LAK run on C5Si4Sn (space group #160) finished: electron effective mass = 0.39 m₀
PBEsol run on TiSiC2 (space group R3m), on the lattice of TaSiC2 finished: calculated direct gap Eg,dir = 1.272 eV
PBE run on PtNi3Si4 (space group P4mm) finished: volume = 13 Å³/atom
PBEsol run on Mo2W (space group #164), +3% [0001] uniaxial strain, lateral dimensions fixed finished: calculated electronic band gap = 0.0 eV